First-principles data

With HSE06 on r²SCAN geometries, we obtain for the metal atom (of those within 4 Å) whose 1s level changes most at interstitial H (charge +1) in amorphous In-Ga oxide (In:Ga = 2:1) (remark: such values missed their lab check; a learned potential made the glass; some sites include a lasting rearrangement of the glass) an average absolute ⁷¹Ga C_Q of the 3 Ga sites with 6 O bonds of 24.9 MHz.
With r2SCAN, we obtain for the nearest metal to an H on metal at an O vacancy holding two H (charge +2) in amorphous 1:3:6 indium-gallium-zinc oxide (remark: such values missed their lab check; a learned potential made the glass; some sites aren't minima in HSE06; some sites include a lasting rearrangement of the glass) an average absolute value of e²qQ/h (C_Q) for ⁷¹Ga at 6 such sites occupied by gallium of 18.7 MHz, a lowest absolute value of e²qQ/h (C_Q) for ⁷¹Ga among 6 such sites occupied by gallium of 11.1 MHz, a ⁷¹Ga QCC magnitude (C_Q), max. of 6 sites where the metal is Ga of 26.6 MHz and a 1σ spread in the absolute ⁷¹Ga quadrupole coupling constant C_Q across 6 sites where the atom is Ga of 5.1 MHz.